Simulation summary

compound	case	method	remark	result
substitutional P at the Si site 5.0 Å below the Ni/Si-terminated NiSi(010) surface	b < a < c setting	r²SCAN+rVV10 on rescaled rev-vdW-DF2 geometries	the same calculation in rev-vdW-DF2 missed its lab check on pure metals	substitution energy (P taken from gaseous PH3 minus 3/2 H2, Si returned to solid Si) -0.07 eV
Pd in place of one Si atom 3.1 Å below the Si-terminated C54-TiSi2(111) surface	axes a < b < c	RPBE on rescaled rev-vdW-DF2 geometries	the same calculation in rev-vdW-DF2 missed its lab check on pure metals; the clean surface is partly reconstructed	substitution energy (Pd taken from solid Pd, Si returned to solid Si) 0.37 eV; segregation energy (from the like site 4.4 Å deep, negative if this site is favored) -0.28 eV
Hf_Si in the topmost plane of tetragonal MoSi2(112) (Si termination)	-	rev-vdW-DF2	this method missed its lab check on pure metals	substitution energy (Hf taken from solid Hf, Si returned to solid Si) -0.03 eV; segregation energy (from the like site 4.4 Å deep, negative if this site is favored) -1.10 eV
single S-for-Mo substitution in the uppermost atomic plane of Mo(100)	-	r²SCAN+rVV10 on rescaled rev-vdW-DF2 geometries	the same calculation in rev-vdW-DF2 missed its lab check on pure metals; run without spin, though it may be magnetic; metastable, as the impurity lies lower away from the site	substitution energy (S taken from gaseous H2S minus H2, Mo returned to solid Mo) -2.18 eV; segregation energy (from the like site 4.6 Å deep, negative if this site is favored) -4.09 eV
substitutional Ti at a lattice site 3.9 Å below the stepped Ru(10-15) surface	-	BEEF-vdW on rescaled rev-vdW-DF2 geometries	the same calculation in rev-vdW-DF2 missed its lab check on pure metals	substitution energy (Ti taken from solid Ti, Ru returned to solid Ru) -1.21 eV
Sb in place of one Ir atom 1.8 Å below the Ir(100) surface	-	r²SCAN+rVV10 on rescaled rev-vdW-DF2 geometries	the same calculation in rev-vdW-DF2 missed its lab check on pure metals; the real surface reconstructs, unlike this one; metastable, as the impurity lies over 1 eV lower away from the site	substitution energy (Sb taken from gaseous SbH3 minus 3/2 H2, Ir returned to solid Ir) -0.26 eV; segregation energy (from the like site 3.8 Å deep, negative if this site is favored) -0.09 eV
NbSi2(10-12) slab with one Ta atom substituted at the Nb site 4.1 Å below its Si-terminated surface	-	r²SCAN+rVV10 on rescaled rev-vdW-DF2 geometries	the same calculation in rev-vdW-DF2 missed its lab check on pure metals	substitution energy (Ta taken from solid Ta, Nb returned to solid Nb) 0.22 eV